Calculated properties

## BaMg2P2 (P-3m1)
r2SCAN+rVV10 results
atomic volume: 24.9 Å^3/atom

## beta1-Ni3Si
r2SCAN+rVV10 results
atomic volume: 10.3 Å^3/atom

## KCdScTe3 (Cmcm)
r2SCAN+rVV10 results
atomic volume: 31.9 Å^3/atom

## Sc2Hg3In3 (Pmmm)
DFT-r2SCAN results
atomic volume: 21.9 Å^3/atom

## SrSn3Te4 (R-3m)
r2SCAN+rVV10 results
atomic volume: 33.3 Å^3/atom

## Be4WO7 (F-43m)
DFT-r2SCAN results
atomic volume: 9.1 Å^3/atom

## Th2Se3 (R-3m)
r2SCAN+rVV10 results
atomic volume: 30.0 Å^3/atom

## Sc5GeTe5 (C2/m)
vdW-DF3-opt2 results
atomic volume: 25.9 Å^3/atom

## Cr(BF4)F (C2/c)
r2SCAN+U results
atomic volume: 13.7 Å^3/atom

## Mg3TeSe2 (Cc)
r2SCAN+rVV10 results
atomic volume: 28.3 Å^3/atom

## Hf3GeN (Cmcm)
DFT-r2SCAN results
atomic volume: 16.1 Å^3/atom

## Th5Pd2 (C2/c)
DFT-r2SCAN results
atomic volume: 28.7 Å^3/atom